Calculated properties

LDA gives Zr2FeSi2 [P4/mbm] a density of states within about 0.2 eV of the Fermi level of 0.562 states/eV per atom.
vdW-DF3-opt1 gives InBi (indium monobismuthide) [P4/nmm] a density of states within about 0.2 eV of the Fermi level of 0.262 states/eV per atom and a mean Fermi velocity of 6.665 10⁵ m/s.
PBEsol predicts that the (11-20) surface plane of Ti2Mo3 [R-3m] (8.8 Å film) has a density of states within about 0.2 eV of the Fermi level of 1.002 states/eV per atom.
HSE06 gives a slab cut parallel to the (010) plane of Ta2NbP (about 14 Å thick (on the ordered crystal's own axes), with V for the outermost Nb) a density of states within about 0.2 eV of the Fermi level of 0.569 states/eV per atom.